Relaxed structures from a DFT study of C on Al's site next to Ga on Al's site in Al2O3 (R-3c)

They can include metastable forms and reference structures, such as a clean host or a free molecule. Learned potentials proposed many of the starting structures, and made any amorphous part.

A periodic cell (Al74CGaO114, charge +3, net moment 2 μB), relaxed in HSE06:
190
Lattice="4.7529 10.9763 -4.3267 7.1293 -9.6043 -4.3267 -11.8822 -1.372 -4.3267" pbc="T T T"
O -0.724 -1.478 -11.919
O 1.652 0.11 -11.897
O -0.93 1.364 -11.893
Al -0.007 -0.002 -11.058
Al -0.01 -2.745 -10.58
Al -2.39 1.366 -10.559
Al 2.377 1.376 -10.558
O 5.485 1.259 -9.753
O 0.926 4.133 -9.755
O -1.621 -5.343 -9.722
O -3.821 -4.139 -9.75
O 0.927 -4.104 -9.735
O -1.658 -2.845 -9.74
O 3.11 -2.839 -9.712
O -4.051 -1.269 -9.723
O 0.714 -1.259 -9.745
O 5.48 -1.266 -9.724
O -1.464 0.003 -9.723
O 3.3 -0.004 -9.74
O -4.048 1.252 -9.726
O 0.721 1.258 -9.739
O -1.646 2.843 -9.723
O 3.102 2.865 -9.747
O -3.83 4.108 -9.73
O -1.647 5.366 -9.735
Al -4.74 -5.507 -8.904
Al 0.018 -5.464 -8.869
Al -2.392 -1.369 -8.9
Al 2.353 -1.352 -8.927
Al 7.131 -1.393 -8.898
Al -4.768 2.744 -8.897
Al 4.754 2.749 -8.915
Al 0.022 2.764 -8.941
Al -2.365 6.83 -8.866
Al -4.763 -8.246 -8.375
Al -2.38 -4.107 -8.416
Al 2.383 -4.116 -8.414
Al -4.769 0.016 -8.412
Al -0.01 -0.012 -8.426
Al 4.781 0.012 -8.439
Al 9.492 -0.008 -8.403
Al -2.392 4.109 -8.417
Al 2.387 4.135 -8.427
Al -4.74 8.23 -8.378
O -0.923 -9.602 -7.573
O -3.109 -8.349 -7.571
O -5.478 -6.753 -7.581
O -0.729 -6.737 -7.568
O -3.299 -5.495 -7.597
O 1.457 -5.477 -7.564
O -5.479 -4.227 -7.572
O -0.736 -4.222 -7.566
O 4.037 -4.231 -7.571
O 6.412 -2.653 -7.574
O -3.12 -2.628 -7.578
O 1.629 -2.632 -7.574
O -0.931 -1.366 -7.563
O 8.588 -1.391 -7.579
O -5.759 -1.33 -7.555
O -3.127 -0.114 -7.57
O 1.64 -0.11 -7.586
O 6.404 -0.124 -7.565
O -5.522 1.48 -7.566
O 4.043 1.481 -7.626
O 8.771 1.474 -7.556
O -3.312 2.735 -7.571
O 6.211 2.737 -7.566
O 1.431 2.764 -7.611
O -5.484 4.004 -7.566
O -0.739 4.024 -7.586
O 4.04 4.025 -7.6
O 8.772 4 -7.56
O -7.859 5.602 -7.578
O -3.105 5.599 -7.562
O 1.656 5.604 -7.563
O -5.674 6.867 -7.578
O -0.917 6.866 -7.562
O -3.097 8.119 -7.568
O 3.847 -1.345 -7.527
O -0.727 1.464 -7.535
Al 2.405 1.412 -6.801
Al 4.765 5.503 -6.751
Al -7.125 -6.866 -6.727
Al -2.376 -6.85 -6.734
Al 2.369 -6.861 -6.725
Al -4.75 -2.756 -6.731
Al -0.039 -2.753 -6.737
Al 4.781 -2.773 -6.716
Al 9.511 -2.747 -6.738
Al -2.419 1.363 -6.722
Al 7.128 1.36 -6.73
Al -7.117 1.453 -6.665
Al -4.757 5.493 -6.728
Al 0.003 5.516 -6.735
Al -2.371 9.603 -6.735
Al -4.752 -5.48 -6.254
Al 2.32 -1.475 -6.296
Al -2.403 -1.377 -6.263
Al 7.15 -1.389 -6.263
Al 4.769 2.745 -6.286
Al -0.082 2.821 -6.327
Al 2.384 6.886 -6.267
Al 2.377 -9.607 -6.248
Al 0.002 -5.48 -6.238
Al 4.738 -5.499 -6.244
Al -7.086 -1.445 -6.161
Al -9.46 2.823 -6.186
Al -4.751 2.763 -6.245
Al 7.142 6.845 -6.243
Al -2.375 6.856 -6.233
O 3.242 -0.022 -5.637
O 0.783 1.309 -5.615
O 3.114 2.583 -5.562
O 3.094 -8.123 -5.404
O 0.924 -6.855 -5.412
O 5.666 -6.881 -5.398
O 7.879 -5.655 -5.449
O -1.648 -5.585 -5.414
O 3.105 -5.606 -5.403
O -8.76 -4.005 -5.4
O -4.015 -4.001 -5.411
O 0.733 -3.978 -5.407
O 5.491 -4.031 -5.407
O -6.196 -2.785 -5.397
O 3.306 -2.765 -5.413
O -1.448 -2.714 -5.4
O -8.758 -1.477 -5.413
O -4.053 -1.481 -5.425
O 5.513 -1.531 -5.406
O 0.747 -1.436 -5.365
O -6.449 0.114 -5.446
O -1.695 0.107 -5.403
O -8.605 1.391 -5.402
O -3.856 1.374 -5.407
O 5.632 1.36 -5.378
O -6.403 2.644 -5.391
O -1.672 2.628 -5.412
O -4.026 4.238 -5.404
O 0.692 4.177 -5.39
O 5.468 4.233 -5.409
O -1.445 5.479 -5.403
O 3.347 5.557 -5.434
O 0.749 6.723 -5.4
O 5.503 6.768 -5.411
O 3.117 8.369 -5.427
O 0.912 9.589 -5.412
Ga 2.458 4.077 -4.726
Al -2.365 -4.107 -4.576
Al 2.385 -4.126 -4.567
Al 4.812 -0.079 -4.609
Al -4.77 0 -4.57
Al -0.096 -0.013 -4.584
Al -2.38 4.117 -4.566
Al 4.76 8.237 -4.574
Al 4.716 -8.229 -4.533
Al -9.506 0.002 -4.517
Al 2.37 -6.861 -4.082
Al 4.764 -2.778 -4.085
Al -4.744 -2.748 -4.084
Al 0.023 -2.744 -4.081
Al -2.41 1.38 -4.087
Al 0.008 5.46 -4.075
Al 4.768 5.507 -4.092
Al -7.136 1.388 -4.048
O -0.91 -4.093 -3.257
O -3.093 -2.844 -3.253
O -5.487 -1.26 -3.265
O 4.033 -1.227 -3.264
O 1.747 0.228 -3.326
O -0.693 1.232 -3.26
O -5.483 1.256 -3.254
C 2.387 1.353 -3.27
O 1.656 -5.361 -3.249
O 3.836 -4.115 -3.236
O 1.673 -2.819 -3.246
O -0.648 -1.212 -3.221
O -3.295 -0.003 -3.246
O 3.675 1.351 -3.245
O 1.728 2.451 -3.229
O -3.105 2.853 -3.237
O -0.901 4.072 -3.24
O 3.823 4.11 -3.226
O 1.644 5.286 -3.213
Al -2.396 -1.372 -2.399
Al 2.448 -1.428 -2.35
Al -0.074 2.703 -2.339
Al -0.097 -0.014 -1.815
O 0.95 -1.338 -1.123
O -1.701 -0.105 -1.065
O 0.72 1.44 -1.077

A periodic cell (Al74CGaO114, charge +2, net moment 1 μB), relaxed in HSE06:
190
Lattice="4.7529 10.9763 -4.3267 7.1293 -9.6043 -4.3267 -11.8822 -1.372 -4.3267" pbc="T T T"
O -0.758 -1.48 -11.879
O 1.662 0.072 -11.875
O -0.911 1.393 -11.874
Al 0.001 0.002 -10.994
Al -0.016 -2.745 -10.536
Al -2.369 1.389 -10.533
Al 2.385 1.36 -10.537
O 3.094 -2.848 -9.76
O -4.012 -1.261 -9.752
O 0.919 4.109 -9.754
O -1.657 -5.398 -9.725
O -3.835 -4.135 -9.729
O 0.911 -4.114 -9.744
O -1.66 -2.867 -9.726
O 0.723 -1.263 -9.727
O 5.5 -1.253 -9.735
O -1.455 0.003 -9.728
O 3.313 -0.003 -9.729
O -4.02 1.264 -9.742
O 0.731 1.258 -9.729
O 5.503 1.264 -9.731
O -1.655 2.874 -9.727
O 3.106 2.855 -9.748
O -3.849 4.142 -9.732
O -1.667 5.393 -9.736
Al -4.754 -5.491 -8.893
Al -0.003 -5.497 -8.896
Al -2.379 -1.375 -8.886
Al 2.385 -1.373 -8.886
Al 7.121 -1.378 -8.885
Al 4.759 2.744 -8.894
Al -4.755 2.753 -8.895
Al -0.001 2.753 -8.887
Al -2.381 6.862 -8.899
Al -2.379 -4.123 -8.395
Al 2.372 -4.117 -8.42
Al -4.75 0.006 -8.414
Al 0.003 0.003 -8.381
Al 4.76 0.002 -8.398
Al -2.383 4.124 -8.4
Al 2.381 4.11 -8.417
Al -4.801 -8.159 -8.348
Al 9.46 -0.07 -8.312
Al -4.666 8.227 -8.338
O -0.906 -9.614 -7.557
O -3.124 -8.393 -7.604
O -0.732 -6.759 -7.573
O -3.304 -5.506 -7.577
O 1.449 -5.492 -7.579
O -5.474 -4.223 -7.573
O -0.73 -4.222 -7.557
O 4.006 -4.218 -7.575
O -3.098 -2.636 -7.561
O 1.658 -2.633 -7.586
O 6.398 -2.628 -7.574
O -5.658 -1.37 -7.575
O -0.925 -1.378 -7.577
O 3.839 -1.375 -7.579
O 8.574 -1.417 -7.552
O -3.106 -0.11 -7.581
O 1.656 -0.113 -7.578
O 6.426 -0.107 -7.582
O -5.483 1.488 -7.575
O -0.729 1.491 -7.582
O 4.035 1.494 -7.584
O 8.817 1.49 -7.603
O -3.31 2.748 -7.579
O 1.457 2.75 -7.585
O 6.221 2.751 -7.573
O -5.494 4.013 -7.574
O -0.728 4.012 -7.58
O 4.031 4.005 -7.578
O 8.768 4.023 -7.551
O -7.878 5.591 -7.56
O -3.124 5.62 -7.588
O 1.646 5.587 -7.569
O -5.707 6.894 -7.611
O -0.923 6.855 -7.577
O -3.063 8.131 -7.556
O -5.511 -6.718 -7.55
Al 0.024 -2.725 -6.759
Al -2.381 -6.872 -6.736
Al 2.386 -6.851 -6.739
Al -7.161 -6.83 -6.703
Al 9.493 -2.792 -6.699
Al -4.748 -2.743 -6.735
Al 4.749 -2.743 -6.739
Al -7.128 1.36 -6.736
Al -2.374 1.377 -6.741
Al 2.381 1.38 -6.744
Al 7.135 1.38 -6.73
Al -4.764 5.491 -6.737
Al -0.009 5.483 -6.737
Al 4.748 5.481 -6.73
Al -2.34 9.614 -6.702
Al 0 -5.499 -6.256
Al 4.745 -5.476 -6.26
Al -7.117 -1.372 -6.262
Al -2.382 -1.354 -6.256
Al -4.759 2.74 -6.253
Al -0.004 2.744 -6.254
Al 4.757 2.746 -6.252
Al 2.371 6.831 -6.251
Al 2.393 -9.581 -6.245
Al -4.76 -5.48 -6.245
Al 2.382 -1.361 -6.245
Al 7.126 -1.382 -6.238
Al -9.515 2.706 -6.236
Al -2.37 6.863 -6.248
Al 7.101 6.892 -6.241
O 3.148 0.121 -5.452
O 3.142 -8.121 -5.401
O 0.934 -6.865 -5.411
O 5.678 -6.862 -5.376
O 7.863 -5.689 -5.366
O -1.649 -5.602 -5.412
O 3.112 -5.603 -5.402
O -4.028 -4.007 -5.408
O 0.749 -4.021 -5.415
O 5.482 -4.009 -5.406
O -8.867 -3.939 -5.396
O -6.218 -2.743 -5.408
O -1.467 -2.731 -5.371
O 3.3 -2.738 -5.401
O -8.811 -1.503 -5.408
O -4.024 -1.488 -5.399
O 0.725 -1.504 -5.43
O 5.488 -1.487 -5.413
O -6.407 0.102 -5.398
O -1.647 0.104 -5.432
O -8.605 1.33 -5.398
O -3.841 1.363 -5.405
O 0.94 1.387 -5.441
O 5.69 1.377 -5.416
O -6.412 2.62 -5.408
O 3.117 2.639 -5.412
O -1.672 2.656 -5.447
O -4.04 4.234 -5.418
O 0.722 4.225 -5.397
O 5.48 4.242 -5.412
O -1.459 5.498 -5.422
O 3.293 5.489 -5.395
O 0.733 6.756 -5.403
O 5.453 6.785 -5.404
O 3.094 8.379 -5.416
O 1.003 9.651 -5.38
Al -2.394 -4.142 -4.557
Al 2.409 -4.122 -4.57
Al -4.756 -0.011 -4.567
Al 4.774 0.004 -4.583
Al -2.393 4.126 -4.59
Al 2.375 4.104 -4.564
Al 4.735 -8.147 -4.498
Al -9.432 -0.04 -4.501
Al 0.037 0.039 -4.525
Al 4.681 8.179 -4.503
Al 2.359 -6.844 -4.081
Al -4.77 -2.754 -4.096
Al 0.055 -2.841 -4.149
Al 4.768 -2.739 -4.093
Al 2.404 1.345 -4.123
Al -7.112 1.373 -4.084
Al -2.394 1.369 -4.124
Al -0.001 5.504 -4.098
Al 4.744 5.466 -4.078
O -0.861 -1.395 -3.438
O 1.513 -0.035 -3.38
O -0.786 1.24 -3.377
O 4.056 -1.256 -3.251
O -0.969 4.179 -3.267
O 1.643 -5.351 -3.243
O -0.926 -4.133 -3.247
O 3.815 -4.086 -3.233
O -3.13 -2.891 -3.237
O 1.618 -2.816 -3.205
O -5.454 -1.262 -3.228
O -3.266 -0.012 -3.207
O 4.042 1.248 -3.248
O -5.463 1.256 -3.24
O 1.689 2.808 -3.226
O -3.103 2.862 -3.249
O 3.825 4.104 -3.235
O 1.631 5.342 -3.225
Ga -0.072 2.694 -2.564
Al 2.399 -1.292 -2.505
Al -2.438 -1.441 -2.427
O 0.622 -1.138 -1.088
O -1.309 -0.02 -1.066
C -0.015 -0.014 -1.069
O 0.629 1.09 -1.007

A periodic cell (Al74CGaO114, charge +1), relaxed in HSE06:
190
Lattice="4.7529 10.9763 -4.3267 7.1293 -9.6043 -4.3267 -11.8822 -1.372 -4.3267" pbc="T T T"
O -0.759 -1.483 -11.864
O 1.668 0.079 -11.859
O -0.906 1.401 -11.859
Al 0.001 0.001 -10.983
Al -0.016 -2.743 -10.535
Al -2.366 1.389 -10.531
Al 2.385 1.357 -10.534
O 3.096 -2.845 -9.755
O -4.012 -1.258 -9.756
O 0.918 4.104 -9.752
O -1.658 -5.4 -9.729
O -3.836 -4.136 -9.734
O 0.914 -4.114 -9.744
O -1.66 -2.869 -9.726
O 0.725 -1.263 -9.723
O 5.505 -1.252 -9.736
O -1.455 0.005 -9.722
O 3.318 -0.003 -9.725
O -4.019 1.267 -9.743
O 0.733 1.259 -9.721
O 5.514 1.262 -9.733
O 3.108 2.848 -9.744
O -1.655 2.875 -9.722
O -3.848 4.144 -9.73
O -1.666 5.394 -9.733
Al -4.754 -5.487 -8.891
Al -0.004 -5.495 -8.892
Al -2.381 -1.377 -8.878
Al 2.384 -1.373 -8.877
Al 7.136 -1.366 -8.897
Al 4.764 2.741 -8.895
Al -4.754 2.754 -8.894
Al -0.001 2.751 -8.876
Al -2.379 6.866 -8.897
Al -2.376 -4.123 -8.396
Al 2.366 -4.113 -8.412
Al -4.748 0.005 -8.414
Al 0.001 -0.001 -8.369
Al 4.762 0.002 -8.398
Al -2.382 4.123 -8.396
Al 2.381 4.11 -8.413
Al -4.797 -8.159 -8.345
Al 9.47 -0.07 -8.344
Al -4.673 8.233 -8.342
O -0.901 -9.612 -7.555
O -3.12 -8.389 -7.602
O -0.728 -6.766 -7.573
O -3.302 -5.507 -7.577
O 1.453 -5.495 -7.577
O -5.476 -4.224 -7.574
O -0.721 -4.242 -7.579
O 4.004 -4.212 -7.572
O -3.109 -2.637 -7.58
O 1.649 -2.634 -7.579
O 6.398 -2.621 -7.576
O -5.658 -1.369 -7.576
O -0.926 -1.38 -7.58
O 3.839 -1.374 -7.58
O 8.577 -1.411 -7.555
O -3.109 -0.112 -7.582
O 1.658 -0.112 -7.577
O 6.429 -0.103 -7.586
O -5.482 1.489 -7.577
O -0.729 1.492 -7.577
O 4.037 1.494 -7.582
O 8.823 1.49 -7.605
O -3.309 2.746 -7.578
O 1.458 2.748 -7.578
O 6.224 2.752 -7.573
O -5.492 4.014 -7.573
O -0.728 4.011 -7.577
O 4.033 4.004 -7.578
O -7.872 5.589 -7.556
O -3.122 5.62 -7.585
O 1.645 5.584 -7.573
O -5.702 6.893 -7.604
O -0.922 6.856 -7.576
O -3.065 8.133 -7.554
O -5.509 -6.717 -7.546
O 8.77 4.023 -7.548
Al -2.375 -6.873 -6.733
Al 2.386 -6.855 -6.735
Al -7.161 -6.828 -6.701
Al 9.495 -2.785 -6.701
Al -4.744 -2.742 -6.736
Al 0.002 -2.742 -6.729
Al 4.747 -2.736 -6.737
Al -7.126 1.362 -6.737
Al -2.373 1.364 -6.732
Al 2.375 1.375 -6.731
Al 7.141 1.381 -6.733
Al -4.764 5.494 -6.732
Al -0.004 5.48 -6.738
Al 4.745 5.49 -6.735
Al -2.333 9.617 -6.702
Al 0.003 -5.492 -6.25
Al 4.737 -5.471 -6.253
Al -7.116 -1.371 -6.261
Al -4.757 2.743 -6.252
Al 4.758 2.748 -6.254
Al 2.373 6.846 -6.262
Al 2.422 -9.598 -6.248
Al -4.759 -5.482 -6.242
Al -2.361 -1.37 -6.236
Al 2.363 -1.361 -6.235
Al 7.128 -1.379 -6.245
Al -9.511 2.709 -6.238
Al -0.002 2.725 -6.233
Al -2.368 6.865 -6.247
Al 7.101 6.896 -6.246
O -1.469 -2.791 -5.456
O 3.152 0.12 -5.454
O 3.149 -8.119 -5.401
O 0.936 -6.866 -5.41
O 5.678 -6.852 -5.365
O 7.865 -5.685 -5.365
O -1.649 -5.618 -5.415
O 3.105 -5.594 -5.395
O -4.031 -4.012 -5.412
O 0.734 -4.017 -5.403
O 5.482 -4.006 -5.404
O -8.864 -3.938 -5.393
O -6.216 -2.743 -5.408
O 3.299 -2.735 -5.399
O -8.799 -1.5 -5.398
O -4.021 -1.492 -5.402
O 0.723 -1.499 -5.426
O 5.49 -1.484 -5.414
O -6.401 0.103 -5.398
O -1.661 0.117 -5.434
O -8.601 1.332 -5.399
O -3.848 1.37 -5.405
O 0.935 1.374 -5.418
O 5.692 1.379 -5.418
O -6.411 2.623 -5.409
O 3.118 2.642 -5.412
O -1.677 2.664 -5.445
O -4.04 4.238 -5.417
O 0.721 4.225 -5.394
O 5.481 4.243 -5.411
O -1.459 5.501 -5.421
O 3.293 5.491 -5.398
O 0.733 6.756 -5.407
O 5.457 6.785 -5.401
O 3.1 8.367 -5.398
O 1.023 9.647 -5.394
Al -2.377 -4.132 -4.583
Al 2.375 -4.101 -4.562
Al -4.746 -0.011 -4.564
Al 4.772 0.006 -4.582
Al -2.394 4.131 -4.585
Al 2.376 4.109 -4.566
Al 4.742 -8.149 -4.494
Al -9.428 -0.038 -4.499
Al 4.684 8.183 -4.504
Al 0.001 -0.022 -4.411
Al 2.363 -6.838 -4.081
Al -4.756 -2.755 -4.093
Al -0.012 -2.752 -4.113
Al 4.763 -2.741 -4.092
Al 2.395 1.347 -4.123
Al -7.105 1.372 -4.083
Al -2.391 1.373 -4.125
Al -0.001 5.513 -4.1
Al 4.746 5.47 -4.082
O -0.785 -1.347 -3.357
O 1.546 -0.012 -3.353
O -0.797 1.277 -3.36
O 4.048 1.254 -3.25
O -0.971 4.194 -3.262
O 1.643 -5.355 -3.237
O -0.933 -4.133 -3.248
O 3.818 -4.088 -3.229
O -3.118 -2.89 -3.249
O 1.627 -2.822 -3.21
O -5.451 -1.264 -3.232
O 4.059 -1.256 -3.249
O -3.265 -0.005 -3.214
O -5.46 1.255 -3.238
O 1.694 2.822 -3.224
O -3.105 2.87 -3.245
O 3.83 4.108 -3.236
O 1.632 5.349 -3.228
Ga -0.068 2.713 -2.559
Al -2.32 -1.43 -2.511
Al 2.397 -1.296 -2.508
O 0.651 -1.127 -1.025
O -1.289 -0.014 -1.018
C 0.001 -0.011 -1.038
O 0.642 1.101 -0.995

A periodic cell (Al74CGaO114, charge +3, net moment 2 μB), relaxed in DD-r2SCAN (32.2% exact exchange):
190
Lattice="4.7188 10.8976 -4.2966 7.0782 -9.5354 -4.2966 -11.797 -1.3622 -4.2966" pbc="T T T"
O -0.716 -1.467 -11.835
O 1.641 0.109 -11.815
O -0.92 1.354 -11.813
Al -0.005 -0.002 -10.978
Al -0.005 -2.723 -10.505
Al -2.371 1.357 -10.489
Al 2.363 1.364 -10.486
O -1.608 -5.306 -9.656
O -3.793 -4.108 -9.684
O 0.92 -4.077 -9.668
O -1.642 -2.824 -9.673
O 3.087 -2.827 -9.657
O -4.019 -1.26 -9.656
O 5.445 -1.259 -9.662
O 0.717 -1.248 -9.672
O -1.451 0.002 -9.66
O 3.277 -0.004 -9.672
O -4.017 1.244 -9.66
O 5.447 1.247 -9.682
O 0.72 1.25 -9.672
O -1.636 2.827 -9.666
O 3.083 2.84 -9.675
O -3.803 4.081 -9.666
O 0.919 4.1 -9.688
O -1.633 5.331 -9.673
Al 2.351 -1.35 -8.862
Al 0.013 2.739 -8.879
Al 4.724 2.726 -8.851
Al -4.705 -5.466 -8.844
Al 0.02 -5.425 -8.808
Al -2.369 -1.359 -8.84
Al 7.082 -1.383 -8.838
Al -4.73 2.728 -8.836
Al -2.345 6.781 -8.806
Al -2.361 -4.077 -8.359
Al 2.367 -4.089 -8.361
Al -4.726 0.019 -8.355
Al -0.008 -0.002 -8.364
Al 4.74 -0.005 -8.376
Al -2.374 4.082 -8.365
Al 2.371 4.106 -8.372
Al -4.726 -8.186 -8.32
Al 9.426 -0.008 -8.345
Al -4.704 8.171 -8.32
O 4.016 1.457 -7.559
O 1.42 2.747 -7.556
O -0.913 -9.534 -7.521
O -3.085 -8.288 -7.52
O -5.437 -6.703 -7.534
O -0.722 -6.691 -7.517
O -3.273 -5.455 -7.546
O 1.449 -5.439 -7.513
O -5.437 -4.192 -7.524
O -0.73 -4.192 -7.514
O 4.008 -4.204 -7.522
O -3.093 -2.609 -7.525
O 1.614 -2.615 -7.526
O 6.367 -2.635 -7.524
O -0.919 -1.354 -7.51
O 8.529 -1.381 -7.527
O -5.706 -1.317 -7.494
O 3.805 -1.35 -7.493
O -3.099 -0.112 -7.52
O 1.629 -0.094 -7.512
O 6.358 -0.125 -7.513
O -5.479 1.469 -7.515
O -0.725 1.469 -7.498
O 8.709 1.463 -7.505
O -3.286 2.717 -7.523
O 6.167 2.716 -7.513
O -5.443 3.976 -7.515
O -0.734 4.002 -7.539
O 4.013 3.993 -7.549
O 8.709 3.972 -7.512
O -7.801 5.561 -7.526
O -3.08 5.558 -7.515
O 1.647 5.563 -7.512
O -5.632 6.818 -7.527
O -0.906 6.817 -7.512
O -3.072 8.063 -7.518
Al 2.392 1.426 -6.758
Al -7.072 -6.816 -6.684
Al -2.358 -6.802 -6.687
Al 2.356 -6.813 -6.679
Al -4.709 -2.737 -6.682
Al -0.036 -2.733 -6.691
Al 4.739 -2.745 -6.687
Al 9.445 -2.727 -6.692
Al 7.078 1.348 -6.684
Al -2.39 1.357 -6.687
Al -4.72 5.453 -6.683
Al 0.005 5.476 -6.69
Al 4.732 5.461 -6.704
Al -2.351 9.534 -6.685
Al -7.062 1.443 -6.62
Al 2.314 -1.466 -6.269
Al -0.088 2.803 -6.297
Al 2.361 -9.539 -6.205
Al 4.707 -5.457 -6.204
Al -4.716 -5.442 -6.214
Al 0.005 -5.443 -6.197
Al -2.38 -1.364 -6.221
Al 7.098 -1.379 -6.222
Al -4.712 2.741 -6.204
Al 4.738 2.727 -6.237
Al -2.356 6.805 -6.194
Al 2.371 6.835 -6.224
Al 7.092 6.797 -6.203
Al -7.03 -1.433 -6.11
Al -9.389 2.803 -6.145
O 3.208 -0.006 -5.546
O 0.798 1.303 -5.546
O 3.095 2.575 -5.522
O 3.074 -8.067 -5.368
O 0.919 -6.808 -5.375
O 5.628 -6.832 -5.363
O 3.086 -5.565 -5.368
O 7.825 -5.613 -5.413
O -1.634 -5.546 -5.378
O -8.694 -3.976 -5.365
O -3.982 -3.974 -5.376
O 0.731 -3.95 -5.371
O 5.454 -3.998 -5.375
O -6.147 -2.764 -5.358
O -1.433 -2.693 -5.362
O 3.282 -2.742 -5.378
O -8.693 -1.464 -5.377
O -4.017 -1.47 -5.387
O 5.468 -1.51 -5.373
O -6.397 0.114 -5.406
O -1.668 0.108 -5.37
O -8.542 1.379 -5.368
O -3.822 1.362 -5.373
O -6.354 2.625 -5.355
O -1.655 2.61 -5.377
O 0.688 4.141 -5.357
O -3.994 4.203 -5.369
O 5.432 4.203 -5.372
O -1.433 5.439 -5.367
O 3.323 5.515 -5.397
O 0.746 6.673 -5.363
O 5.466 6.72 -5.375
O 3.098 8.308 -5.389
O 0.907 9.52 -5.375
O 0.752 -1.422 -5.329
O 5.593 1.349 -5.337
Ga 2.439 4.052 -4.688
Al 4.684 -8.169 -4.503
Al -2.345 -4.077 -4.544
Al 2.371 -4.097 -4.537
Al 4.8 -0.074 -4.55
Al -9.434 0.003 -4.484
Al -4.73 0.001 -4.538
Al -0.095 -0.027 -4.538
Al -2.362 4.087 -4.536
Al 4.728 8.177 -4.541
Al 2.353 -6.812 -4.056
Al 4.732 -2.758 -4.066
Al -4.706 -2.728 -4.055
Al 0.028 -2.729 -4.054
Al -2.388 1.37 -4.065
Al 0.008 5.42 -4.05
Al 4.736 5.468 -4.065
Al -7.081 1.377 -4.022
O 1.745 0.224 -3.31
C 2.379 1.344 -3.253
O 1.645 -5.323 -3.228
O -0.9 -4.066 -3.235
O 3.811 -4.085 -3.218
O -3.068 -2.824 -3.231
O 1.664 -2.798 -3.225
O -5.444 -1.25 -3.243
O -0.639 -1.209 -3.195
O 4.011 -1.217 -3.238
O -3.265 -0.003 -3.226
O -5.44 1.247 -3.232
O -0.681 1.221 -3.238
O 3.66 1.343 -3.223
O 1.72 2.434 -3.217
O -3.078 2.83 -3.217
O -0.891 4.042 -3.22
O 3.797 4.079 -3.206
O 1.634 5.247 -3.194
Al -2.377 -1.363 -2.38
Al 2.435 -1.418 -2.333
Al -0.07 2.684 -2.325
Al -0.094 -0.014 -1.798
O 0.946 -1.328 -1.116
O -1.686 -0.104 -1.057
O 0.721 1.43 -1.074
